DFT results

[scalar-relativistic Hartree-Fock] pair of neutral Ar and Tc atoms in vacuum, b = 0 trajectory on the lowest electronic state found, as a function of relative translational energy (remark: not checked against measurements): distance of closest approach (at 1000 eV) = 0.561 Å, distance of closest approach (at 3000 eV) = 0.3835 Å
[scalar-relativistic PBE0] an isolated pair of neutral B and Ge atoms, lowest electronic state found, head-on collision, by centre-of-mass energy (remark: not checked against measurements): distance of closest approach (at 1000 eV) = 0.3387 Å, distance of closest approach (at 3000 eV) = 0.2054 Å
[scalar-relativistic PBE0] pair of neutral He and Kr atoms in vacuum, b = 0 trajectory on the lowest electronic state found, as a function of relative translational energy (remark: the same calculation in r2SCAN missed its lab check on noble gases' repulsion below 80 eV): distance of closest approach (at 1 eV) = 1.986 Å, distance of closest approach (at 3 eV) = 1.671 Å, distance of closest approach (at 10 eV) = 1.302 Å, distance of closest approach (at 30 eV) = 0.945 Å, distance of closest approach (at 100 eV) = 0.631 Å, distance of closest approach (at 300 eV) = 0.420 Å
[scalar-relativistic LDA] pair of neutral Sc and Zr atoms in vacuum, b = 0 trajectory on the lowest electronic state found, as a function of relative translational energy (remark: not checked against measurements): distance of closest approach (at 1 eV) = 1.685 Å, distance of closest approach (at 3 eV) = 1.621 Å, distance of closest approach (at 10 eV) = 1.485 Å, distance of closest approach (at 30 eV) = 1.293 Å, distance of closest approach (at 100 eV) = 1.038 Å, distance of closest approach (at 300 eV) = 0.807 Å
[scalar-relativistic LDA] pair of neutral F and Ba atoms in vacuum, b = 0 trajectory on the lowest electronic state found, as a function of relative translational energy (remark: not checked against measurements): distance of closest approach (at 1 eV) = 1.479 Å, distance of closest approach (at 3 eV) = 1.433 Å, distance of closest approach (at 10 eV) = 1.318 Å, distance of closest approach (at 30 eV) = 1.151 Å, distance of closest approach (at 100 eV) = 0.935 Å, distance of closest approach (at 300 eV) = 0.723 Å
[scalar-relativistic MP2] pair of neutral Mn and Cs atoms in vacuum, b = 0 trajectory on the lowest electronic state found, as a function of relative translational energy (remark: not checked against measurements; far from CCSD(T), as second order isn't enough): distance of closest approach (at 30 eV) = 1.404 Å
[scalar-relativistic ωB97M-V] pair of neutral Rh and Cd atoms in vacuum, b = 0 trajectory on the lowest electronic state found, as a function of relative translational energy (remark: not checked against measurements): distance of closest approach (at 1000 eV) = 0.702 Å, distance of closest approach (at 3000 eV) = 0.505 Å
[scalar-relativistic r²SCAN] pair of neutral Al and Cd atoms in vacuum, b = 0 trajectory on the lowest electronic state found, as a function of relative translational energy (remark: not checked against measurements): distance of closest approach (at 1000 eV) = 0.528 Å, distance of closest approach (at 3000 eV) = 0.3574 Å
[scalar-relativistic PBE0] pair of neutral Cd and Re atoms in vacuum, b = 0 trajectory on the lowest electronic state found, as a function of relative translational energy (remark: not checked against measurements): distance of closest approach (at 300 eV) = 0.975 Å, distance of closest approach (at 1000 eV) = 0.737 Å, distance of closest approach (at 3000 eV) = 0.543 Å
[scalar-relativistic MP2] an isolated pair of neutral Mg atoms, lowest electronic state found, head-on collision, by centre-of-mass energy (remark: not checked against measurements): distance of closest approach (at 1000 eV) = 0.346 Å, distance of closest approach (at 3000 eV) = 0.2116 Å
[scalar-relativistic ωB97M-V] pair of neutral P and Tl atoms in vacuum, b = 0 trajectory on the lowest electronic state found, as a function of relative translational energy (remark: not checked against measurements): distance of closest approach (at 300 eV) = 0.840 Å, distance of closest approach (at 1000 eV) = 0.599 Å, distance of closest approach (at 3000 eV) = 0.4177 Å
[scalar-relativistic PBE0] pair of neutral P and Re atoms in vacuum, b = 0 trajectory on the lowest electronic state found, as a function of relative translational energy (remark: not checked against measurements): distance of closest approach (at 1000 eV) = 0.574 Å, distance of closest approach (at 3000 eV) = 0.4042 Å
[scalar-relativistic r²SCAN] pair of neutral N and Mo atoms in vacuum, b = 0 trajectory on the lowest electronic state found, as a function of relative translational energy (remark: not checked against measurements): distance of closest approach (at 1000 eV) = 0.4194 Å, distance of closest approach (at 3000 eV) = 0.272 Å
[scalar-relativistic ωB97M-V] pair of neutral V and Ba atoms in vacuum, b = 0 trajectory on the lowest electronic state found, as a function of relative translational energy (remark: not checked against measurements): distance of closest approach (at 1000 eV) = 0.615 Å, distance of closest approach (at 3000 eV) = 0.438 Å
[scalar-relativistic MP2] pair of neutral N and Ni atoms in vacuum, b = 0 trajectory on the lowest electronic state found, as a function of relative translational energy (remark: not checked against measurements; far from CCSD(T), as second order isn't enough): distance of closest approach (at 1 eV) = 1.209 Å, distance of closest approach (at 3 eV) = 1.171 Å
[scalar-relativistic CCSD(T)] pair of neutral C and Ni atoms in vacuum, b = 0 trajectory on the lowest electronic state found, as a function of relative translational energy (remark: not checked against measurements): distance of closest approach (at 1 eV) = 1.218 Å, distance of closest approach (at 3 eV) = 1.167 Å, distance of closest approach (at 10 eV) = 1.051 Å, distance of closest approach (at 30 eV) = 0.888 Å, distance of closest approach (at 100 eV) = 0.690 Å, distance of closest approach (at 300 eV) = 0.524 Å